First-principles data

Formula & Space group & Case & Functional & Remark & Result \\
\hline
YNiRh$_{2}$B (111) surface & P4/mmm, no. 123 & - & RPBE & on (111), next to Ni, Rh and Y & ΔE‡(N$_{2}$* dissociation, RPBE) 1.78 eV; dissociative adsorption barrier of gas-phase N$_{2}$ (RPBE) 1.18 eV; dissociative chemisorption energy of N$_{2}$ with fragments on neighbouring sites at the RPBE level 0.44 eV; DFT-RPBE transition state energy for dissociative chemisorption of N$_{2}$ 1.18 eV \\
δ-SrSiO$_{3}$ & - & - & r2SCAN, with faces that a learned potential relaxed and DFT didn't & - & E$_{f}$ (5 nm NP, from slabs relaxed by MLIP, not DFT) -3.104 eV/atom \\
Au$_{2}$Al$_{3}$Bi & R$\bar{3}$m, no. 166 & - & r2SCAN & - & mass density 8.95 g/cm3; crystal binding energy relative to isolated atoms 3.67 eV/atom; DOS(E$_{F}$) 0.312 per eV per atom \\
Ga$_{2}$C$_{4}$H$_{12}$Te$_{2}$IBr & P1, no. 1 & Zn$_{Ga}$ & r2SCAN+rVV10, against HSE06's band edges & - & acceptor ionisation energy (E$_{A}$ − E$_{V}$) 0.66 eV; deepest defect level measured from the nearest band edge 0.66 eV; defect-related photoluminescence (PL) peak energy 1.20 eV; defect capture barrier E$_{b}$ (classical) 0.80 eV \\